Formula & Space group & System & Theory & Remark & Result \\
\hline
gas-phase dissociation Rh(MeCp)(cod) → Rh(cod) + MeCp & - & cod: 1,5-cyclooctadiene & ωB97M-V//ωB97X-D3(BJ) & not checked against measurements & 0 K bond dissociation energy 3.91 eV \\
formation of Mo(CH3C(O)CC(CH3)O)(acac)* and H* from Mo(acac)2* on Mo(110) & - & acac: acetylacetonate & harmonic transition-state theory on r²SCAN+rVV10//rev-vdW-DF2 & the same calculation in rev-vdW-DF2 missed its lab check on barriers & log10(k_f/s⁻¹) at 200 °C 0.5; log10(k_f/s⁻¹) at 300 °C 2.8; log10(k_f/s⁻¹) at 400 °C 4.4; lg(k_rev/s⁻¹) at 300 °C, site-normalised, unit coverages -2.7 \\
the reaction COOH* → CO2* + H* on Si-terminated Mo3Si(110) & - & - & optB88-vdW//rev-vdW-DF2 & not checked against measurements & ΔE_r (each adsorbed species calculated separately) 0.09 eV \\
polar orthorhombic (Pca21) HfO2 with V on 12.5% of the cation sites and compensating vacancies on 3.12% of the cation sites & - & stress-free, one quasi-random Hf27V4O64 cell, uniform polarization reversal with oxygen crossing the cation planes, through Pbcm & DFT (LDA) & not checked against measurements & switching barrier E_b 133.2 meV per formula unit; energy difference between the reversed and initial states at fixed dopant positions 6.2 meV per formula unit; ½ΔP on switching, c-axis component 79.8 μC/cm2 \\
one Ge-for-Si substitution 4.5 Å deep in IrSi(011) with Si termination & - & crystal axes b, a, c in order of increasing length & rev-vdW-DF2 & this method missed its lab check on pure metals & ΔE_sub (Ge from Ge(s), Si to Si(s)) 0.80 eV \\
wurtzite CdS & P63mc & interstitial Al & DD-RSH-CAM & a further charge may be stable; a lower state may be missing; the guest may have taken a host atom's site; this method missed its lab check & maximum stable charge state, q_max 3 e \\
MFM capacitor at V = 0 (film: Pca21 Hf0.5Zr0.5O2 (111), both electrodes: Ru (0001)) & - & 6 cation planes thick, ordered alloy, hcp Ru strained to fit the film, abrupt single-domain model, polarization counted from cubic fluorite, with 1/4 O added for each outermost cation at its top interface, at the top electrode & RPBE on r²SCAN+rVV10 geometries & the same calculation in r2SCAN+rVV10 missed its lab check; includes any change in the interface's bonding & electron barrier with polarization pointing away from the electrode minus that with it pointing toward the electrode -0.07 eV \\
the (10-14)[1-210] symmetric tilt grain boundary in hcp Ti & - & - & RPBE & the same calculation in r2SCAN missed its lab check; may depend on the cell's size & GBE (grain boundary energy) 0.710 J m-2 \\
TiN & Fm-3m & in tension along [111], other stresses relaxed & DFT-r2SCAN & past the first instability in r2SCAN & minimum phonon frequency over q-points commensurate with a small supercell at a tensile strain of 17.5% (excluding acoustic modes at Γ, imaginary given as negative) -2.21 THz; minimum phonon frequency over q-points commensurate with a small supercell at a tensile strain of 20% (excluding acoustic modes at Γ, imaginary given as negative) -3.26 THz; minimum phonon frequency over q-points commensurate with a small supercell at a tensile strain of 22.5% (excluding acoustic modes at Γ, imaginary given as negative) -4.80 THz; minimum phonon frequency over q-points commensurate with a small supercell at a tensile strain of 25% (excluding acoustic modes at Γ, imaginary given as negative) -7.33 THz; minimum phonon frequency over q-points commensurate with a small supercell at a tensile strain of 37.5% (excluding acoustic modes at Γ, imaginary given as negative) -13.78 THz \\
strontium-doped TiO2 anatase with interstitial hydrogen (1 Sr in place of Ti and 2 H_int in 8 formula units) & - & lowest-energy configuration found, zero stress, space group P2 & r²SCAN+rVV10 & not checked against measurements & mean bond distance around Ti 1.931 Å; CN_eff(Ti) 5.6; mean bond distance around Sr 2.468 Å; CN_eff(Sr) 5.9; mean bond distance around H 0.974 Å; CN_eff(H) 1 \\
single Ir adatom on unpassivated W-terminated WC(0001) & - & - & RPBE & the same calculation in r2SCAN+rVV10 missed its lab check on metal adatoms & adsorption energy relative to the free atom (negative = bound) -6.596 eV \\
Ta2O5 glass & - & one N2 molecule, guest at the saddle point, in the migration bottleneck of one glass model, centred 2.17 Å from the nearest atom before gas insertion, tightest contact N to O 2.43 Å & r²SCAN+rVV10 & a learned potential made the glass; what the saddle joins is unconfirmed; the top is approximate, as no saddle converged & molecular Bader charge -0.06 e; guest molecule bond length 1.111 Å; maximum atomic displacement of the glass 1.79 Å; glass strain energy 1.84 eV \\
Hf(NEtMe)4 adsorbed on Ru(0001), with a full layer of H in fcc hollows & - & coverage 0.63 per nm², reacted: HfC12H33N4 (with H from the surface, unbound) & rev-vdW-DF2 & not checked against measurements; other products may be lower & energy of reactive adsorption from the gas phase, negative for exothermic adsorption -1.36 eV \\
CaSb2 & No. 11 & at the r2SCAN equilibrium geometry, lattice constants ordered b < a < c & r²SCAN with spin–orbit coupling & without dispersion, so weakly bound layers or chains may lie too far apart & mean Fermi velocity v_F 5.02 ×10⁵ m/s \\
amorphous oxide with a metal composition of In:Ga:Zn = 3:1:2 & - & O atom (bonded to 1 In and 2 Ga; to 1 In and 3 Ga without the defect; 2.12 Å from the defect) at an O vacancy (charge 0; the missing O was bonded to 2 In and 1 Ga; nearest metals In at 1.7 Å, In at 2.3 Å, Ga at 2.4 Å, Ga at 3.1 Å and Zn at 3.5 Å) & LAK on r²SCAN geometries & such values missed their lab check; a learned potential made the glass; it may ionize in a larger cell & ¹⁷O quadrupole coupling C_Q (eQV_zz/h) 3.36 MHz \\
adsorbate-free Cu (111) facet & - & Hf atom (bonded to 4 Br, and to 3 Cu of the surface) of intact adsorbed HfBr4, areal coverage of 1.14 per square nanometer & r²SCAN+rVV10 & - & smallest bond length d(Hf–Br) 2.60 Å; longest Hf–Br bond 2.63 Å; shortest Hf–Cu_surf bond distance 2.42 Å; d_max(Hf–Cu_surf) 3.23 Å; Δz above the uppermost heavy atom of the adsorbate-free surface 2.2 Å \\
fluorine-doped In2O3 (Ia-3) with [F_O] = 1.9×10²¹ cm⁻³ (4.17% of that sublattice) & - & neutral dopants on a regular lattice, r2SCAN cell of the dopant-free crystal, SOC off & LAK on r²SCAN geometries & not checked against measurements & rigid-band Fermi level above the CBM of the pristine host at the same electron density 1.654 eV; density of states at the Fermi energy for a rigid-band model of the pristine host with equal electron density 2.4e+21 per eV per cm³ \\
layered hexagonal (held flat) AlN with O on 12.5% of the anion sites and compensating vacancies on 4.17% of the cation sites & - & stress-free, Al46N42O6 cell & r²SCAN+rVV10 & not checked against measurements & a-axis length 3.289 Å; c lattice parameter 4.112 Å \\
the gas-phase protolysis WOF4 + HCl → WOClF3 + HF & - & - & ωB97X-D3(BJ) & - & reaction entropy ΔS_r (298 K, 1 bar) 9.3 J/(mol K); ΔZPE of reaction 3.9 kJ mol⁻¹ \\
Hf0.5Zr0.5O2 (Pca2₁) doped with Si at 6.25% of the cation sublattice & - & one Hf15Zr15Si2O64 quasi-random supercell as a single-domain (111) film, equibiaxial strain of 0%, Voigt axes set with 1 on the long axis and 3 on the polarization vector counted from the fluorite structure & DFT-r2SCAN & not checked against measurements & effective piezoelectric coefficient d33,f of a clamped film along the film normal -6.59 pm/V \\
the reaction BF* → B* + F* on W(110) & - & - & harmonic transition-state theory on rev-vdW-DF2 & this method missed its lab check on barriers & log10(k_f/s⁻¹) at 200 °C -1.9; log10(k_f/s⁻¹) at 300 °C 0.6; log10(k_f/s⁻¹) at 400 °C 2.3; lg(k_rev/s⁻¹) at 300 °C, site-normalised, unit coverages 4.5 \\
amorphous Si3N4 with 4.3 NH2 and 4.3 NH per nm² & - & benzotriazole adsorbed, 1.16 nm² cell, gas at 10 Pa & transition-state theory on ωB97M-V//r²SCAN+rVV10 & not checked against measurements; one patch of a glass that a learned potential made; the slab has a lower form & log10(θ) at adsorption-desorption equilibrium for the intact molecule, 250 °C, reactions ignored -2.9 \\
BaNi2P2 & No. 139 & r2SCAN lattice parameters and atomic positions & DFT-r2SCAN & - & mean Fermi velocity v_F 5.33 ×10⁵ m/s \\
activated complex of the insertion SiH4(g) + SiH2(g) → Si2H6(g) & - & on the S = 0 spin surface & ωB97X-D3(BJ) & - & length of the breaking Si–H bond 1.53 Å; bond order (Mayer) of the Si–H bond undergoing cleavage 0.65; Si–Si distance of the bond being formed 2.81 Å; Mayer BO (Si-Si, forming) 0.33; d(Si–H) of the forming bond 1.79 Å; Mayer's bond order for the nascent silicon-hydrogen bond 0.29 \\